Ag2BiBr2F3 (C2/m) was studied in HSE06, where its theoretical lowest direct bandgap equals 2.99 eV, its theoretical band gap including spin-orbit coupling equals 2.87 eV, its mass density equals 5.23 g/cm^3 and its energy above the lowest-energy combination of other phases equals 82 meV/atom.
Rh4PdCu4Zn7Ge2 (P4/mmm) was studied in r²SCAN, where its E_f equals -0.3 eV per atom.
KHf4Ta2N9 (C2/m) was studied in r²SCAN, where its mass density equals 8.24 g/cm^3, its energy above the lowest-energy combination of other phases equals 44 meV/atom and its E_coh equals 6.87 eV per atom.
Within r²SCAN, TlInCl2 (P213) is found to have an E_f of -1.1 eV per atom.